| Crystal | Theory | Bulk modulus B0 [GPa] |
|---|---|---|
| T2-phase Ta5GeB2 | r²SCAN | 249 |